Calculated properties

Sc3Mg2In3 (Immm) was studied in r2SCAN, where its net magnetic moment μ equals 0.00 μB per atom.
Within r²SCAN+U, Na2Mn2O3 (P43212) is found to have a net magnetic moment μ of 0.00 μB per atom.